| Formula | Space group | Functional | Electronic specific heat coefficient γ [mJ/(mol K²)] |
|---|---|---|---|
| AgLi₂Si | F4̄3m, cubic | PBEsol with the coupling to phonons | 3.30 |
| HLi₅ | R3̄m, rhombohedral | PBEsol with the coupling to phonons | 8.49 |